First-principles data

Zr5Se in C2/m, (001) surface / r²SCAN / specific surface energy 0.83 J/m²
SmMnO3 in Pnma, neutral O vacancy / r²SCAN (remark: 4f moments left out) / ΔM_tot per vacancy 0.00 Bohr magnetons